[PET-OMAD-S (machine-learned potential)] AlGa7As8 [Cm], +2% biaxial strain in the (100) plane, other dimensions held: strain energy = 8.587 meV/atom, avg. in-plane stress (+ = tension) = 2.885 GPa
[MACE-MPA-0 (machine-learned potential)] LiNiLa2Sb4 [P-4m2], +2% biaxial strain in the (100) plane: strain energy = 6.655 meV/atom, avg. in-plane stress (+ = tension) = 2.039 GPa
[PBE] LaAsTe3 [P21/m], -1.5% uniaxial strain along [100]: strain energy = 2.034 meV/atom, stress along the uniaxial loading direction (positive for tension) = -1.410 GPa
[PBE+D3(BJ)] Sn3S5Se [Cm], +1.5% shear strain between [100] and [010]: strain energy = 0.315 meV/atom, stress in shear = 0.299 GPa
[PET-MAD-S 1.6 (machine-learned potential)] In2AsN [P-4m2], -3% biaxial strain in the (001) plane: strain energy = 12.98 meV/atom, avg. in-plane stress (+ = tension) = -3.315 GPa
[PBEsol] Ta2NbN3 [P-6], -0.5% biaxial strain in the (10-10) plane: strain energy = 1.193 meV/atom, avg. in-plane stress (+ = tension) = -3.202 GPa
[PBEsol] Mo2CdCaO8 [I-4], -0.5% biaxial strain in the (100) plane: strain energy = 0.318 meV/atom, avg. in-plane stress (+ = tension) = -0.658 GPa
[MACE-MPA-0 (machine-learned potential)] NbS2 (niobium disulfide), isolated sheet, +3% biaxial strain in its plane: strain energy = 16.54 meV/atom, mean in-plane 2D stress (positive = tensile) = 2.683 N/m
[rigid-ion Morse (force field)] SnSi2O6 [C222], +1.5% biaxial strain in the (100) plane: strain energy = 3.612 meV/atom, avg. in-plane stress (+ = tension) = 2.307 GPa
[PBE] 4H-silicon carbide, +2.4% biaxial strain in the (0001) plane, other dimensions held: strain energy = 20.88 meV/atom, avg. in-plane stress (+ = tension) = 12.69 GPa
[PET-OMat-S (machine-learned potential)] Mn2SeTe [P-6m2], +1.2% biaxial strain in the (0001) plane: strain energy = 1.280 meV/atom, avg. in-plane stress (+ = tension) = 0.711 GPa
[PBE] ZrS2 (zirconium disulfide), isolated sheet, -1.5% uniaxial strain along a shortest lattice vector: strain energy = 2.150 meV/atom, uniaxial stress (tension positive) = -1.137 N/m
[PBE] Ti2BiLiO6 [Pmm2], +2.4% uniaxial strain along [100], other dimensions held: strain energy = 3.291 meV/atom, stress along the uniaxial loading direction (positive for tension) = 3.513 GPa
[PET-MAD-S 1.6 (machine-learned potential)] Hf2S [P63/mmc], +1.5% biaxial strain in the (11-20) plane, other dimensions held: strain energy = 8.058 meV/atom, avg. in-plane stress (+ = tension) = 4.350 GPa
[PBE+D3(BJ)] In3GaTe2Se2 [P3m1], +2% biaxial strain in the (0001) plane: strain energy = 4.557 meV/atom, avg. in-plane stress (+ = tension) = 1.216 GPa
[PBEsol] BIBO (bismuth triborate), -1.6% uniaxial strain along [001]: strain energy = 1.492 meV/atom, stress along the uniaxial loading direction (positive for tension) = -1.946 GPa
[SevenNet-0 (machine-learned potential)] PrNi2B2C [I4/mmm], +1.2% biaxial strain in the (110) plane: strain energy = 3.133 meV/atom, avg. in-plane stress (+ = tension) = 3.600 GPa
[r2SCAN] InSc4N5 [C2/m], +2% biaxial strain in the (001) plane, other dimensions held (remark: doubtful): strain energy = 13.31 meV/atom
[EAM (force field)] Cu7Al [R-3m], -2.4% biaxial strain in the (11-20) plane, other dimensions held: strain energy = 15.35 meV/atom, avg. in-plane stress (+ = tension) = -8.920 GPa
[PET-MAD-S 1.6 (machine-learned potential)] α-Ti [P63/mmc], +3.6% shear strain between [0001] and [1-100]: strain energy = 1.699 meV/atom, stress in shear = 0.881 GPa
[PBEsol] SiO2 (silica) [C2221], +1% uniaxial strain along [001]: strain energy = 0.112 meV/atom, stress along the uniaxial loading direction (positive for tension) = 0.442 GPa
[GFN1-xTB (tight binding)] MoW7 [C2/m], +0.8% uniaxial strain along [010]: strain energy = 1.128 meV/atom, stress along the uniaxial loading direction (positive for tension) = 2.740 GPa
[MACE-MPA-0 (machine-learned potential)] ZnTe [F-43m], -4.5% uniaxial strain along [110]: strain energy = 11.40 meV/atom, stress along the uniaxial loading direction (positive for tension) = -2.730 GPa
[vdW-DF-C09] 2H-tungsten diselenide [P63/mmc], +2.4% biaxial strain in the (0001) plane, other dimensions held: strain energy = 16.25 meV/atom, avg. in-plane stress (+ = tension) = 5.064 GPa
[PET-OMAD-S+D3(BJ) (machine-learned potential)] Sb2S3 (antimony trisulfide), isolated sheet, -1% biaxial strain in its plane: strain energy = 1.214 meV/atom, mean in-plane 2D stress (positive = tensile) = -0.792 N/m
[PBE+D3(BJ)] Sn5S3Se7 [Cm], +2.4% shear strain between [010] and [100]: strain energy = 1.467 meV/atom, stress in shear = 0.796 GPa
[rigid-ion Morse (force field)] TiZrBa2O6 [P4mm], -2% uniaxial strain along [100] (remark: doubtful): strain energy = 4.663 meV/atom, stress along the uniaxial loading direction (positive for tension) = -5.481 GPa
[PBE] LiSbSe2 [I41/amd], +0.75% biaxial strain in the (100) plane: strain energy = 0.839 meV/atom, avg. in-plane stress (+ = tension) = 0.710 GPa
[MACE-MPA-0 (machine-learned potential)] TlScCs2Cl6 [Fm-3m], +0.8% biaxial strain in the (001) plane: strain energy = 0.651 meV/atom, avg. in-plane stress (+ = tension) = 0.360 GPa
[SevenNet-0 (machine-learned potential)] Y4HfZrO10 [Amm2], +0.75% biaxial strain in the (100) plane: strain energy = 1.472 meV/atom, avg. in-plane stress (+ = tension) = 1.957 GPa
[r2SCAN] B20 osmium monosilicide, +2% biaxial strain in the (111) plane, other dimensions held: strain energy = 17.78 meV/atom, avg. in-plane stress (+ = tension) = 10.06 GPa
[LDA] wurtzite HgTe [P63mc], +1.5% biaxial strain in the (11-20) plane, other dimensions held: strain energy = 4.660 meV/atom, avg. in-plane stress (+ = tension) = 1.459 GPa